r²SCAN run on rhombohedral B1 Ba2 Pd6 Si1 (space group R-3m) finished: mean interband ε″ (800–2500 nm) = 28
r²SCAN run on antiperovskite Tb3InN finished: mean interband ε″ (800–2500 nm) = 4.5
r²SCAN run on Rh2Te (space group Pnma) finished: mean interband ε″ (800–2500 nm) = 32
r²SCAN run on La4Ni3Si (space group Pmm2) finished: mean interband ε″ (800–2500 nm) = 35
r²SCAN run on trigonal C2 Hf3 Sc1 Se2 (space group P3m1) finished: mean interband ε″ (800–2500 nm) = 21
r²SCAN run on tetragonal Ag1 Ba2 Sn4 Zn3 (space group P-4m2) finished: mean interband ε″ (800–2500 nm) = 24
r²SCAN run on tetragonal Co4 Mg1 Si6 (space group I-42m) finished: mean interband ε″ (800–2500 nm) = 17
r²SCAN run on hexagonal Co1 Sb2 Sc6 (space group P-62m) finished: mean interband ε″ (800–2500 nm) = 27